First-principles data

compound; case; functional; remark; result
thermal ABC-type ALD of NiSi (A = NiCl2, B = SiHCl3, C = H2) on Ni/Si-terminated NiSi(111); doses: 10 Pa for 2 s then 100 Pa for 10 s then 100 Pa for 10 s, with 5 s purges; a mean-field microkinetic model on RPBE//rev-vdW-DF2 (worse than guessing on published processes); "this model missed its lab check; growth from the precursor alone may be false; self-limited growth, off the film's composition; not yet steady"; "net growth per cycle (GPC) of Ni at 100 °C 0.38 atoms/nm²; net growth per cycle (GPC) of Si at 100 °C 0.00 atoms/nm²"
AB-type thermal ALD process for NiSi2 on Si-terminated NiSi2(111) (A = Ni(iPr-dad)2, B = SiH3Cl); doses: 10 Pa for 2 s then 100 Pa for 10 s, with 5 s purges, iPr-dad: 1,4-diisopropyl-1,4-diazabutadiene; a mean-field microkinetic model on r2SCAN+rVV10//rev-vdW-DF2 (worse than guessing on published processes); "this model missed its lab check; growth from the precursor alone may be false; the model has no sink for the precursor's carbon, so any that stays limits growth; some by-products' volatility is assumed; no growth of NiSi2, with solid Si3N4 favoured; that may be false, as this functional puts deposition too far uphill; not yet steady"; "net growth per cycle (GPC) of Ni at 200 °C 0.00 atoms/nm²; net growth per cycle (GPC) of Si at 200 °C 0.0075 atoms/nm²"